1. otherwise H-terminated Si(001)-(2×1) with nonrebonded SB steps, reaction AsH2* + H* → AsH* + H2(g) (elimination from an adsorbed fragment; the group's H leaves with the other site's H, and its As atom bonds to that site) at two neighbouring atoms of a step's edge (Si-AsH2 and Si-H), 4.73 nm² simulation cell: HSE06-D3(BJ)//r²SCAN+rVV10 (remark: not checked against measurements) reaction energy with products at infinite separation 0.95 eV, ΔE_rxn (adsorbed products, before desorption) 0.87 eV, product desorption energy 0.08 eV